DFT results

formula & space group & case & functional & result \\
\hline
SrHgAs & #187 & - & DFT (LDA) & density of states N(E) averaged over approximately E$_{F}$ ± 0.2 eV 0.651 states/eV per atom; mean Fermi speed 4.766 10⁵ m/s \\
CoPt$_{7}$ & #225 & -2% biaxial strain in the (001) plane & r2SCAN+SOC & density of states N(E) averaged over approximately E$_{F}$ ± 0.2 eV 0.988 states/eV per atom; maximum local spin moment 2.306 Bohr magnetons; max. abs. orbital moment on a single atom 0.051 Bohr magnetons \\
L12 Cu$_{3}$Al & #221 & - & DFT (LDA) & density of states N(E) averaged over approximately E$_{F}$ ± 0.2 eV 0.287 states/eV per atom; mean Fermi speed 10.80 10⁵ m/s \\
AgCuCd$_{4}$ & #12 & on the lattice of AgCuZn4 & r2SCAN+SOC & density of states N(E) averaged over approximately E$_{F}$ ± 0.2 eV 0.183 states/eV per atom \\
MgHgSe$_{2}$ & #12 & - & DFT-PBEsol & density of states N(E) averaged over approximately E$_{F}$ ± 0.2 eV 0.299 states/eV per atom \\
Ca$_{4}$CdSn$_{2}$ & #166 & at 8 GPa & DFT-PBEsol & density of states N(E) averaged over approximately E$_{F}$ ± 0.2 eV 0.304 states/eV per atom \\
NiRh7Pd2 & C2 & +1.6% biaxial strain in the (001) plane, other dimensions held & DFT-PBEsol & density of states N(E) averaged over approximately E$_{F}$ ± 0.2 eV 1.667 states/eV per atom; spin polarization near the Fermi level -1.87 %; maximum local spin moment 0.428 Bohr magnetons; strain energy E$_{s}$ 13.00 meV/atom; ⟨σ$_{∥}$⟩ (tension positive) 9.123 GPa \\
BaCoO$_{2}$H & #123 & - & WC & density of states N(E) averaged over approximately E$_{F}$ ± 0.2 eV 0.588 states/eV per atom; spin polarization near the Fermi level -61.75 %; maximum local spin moment 1.557 Bohr magnetons \\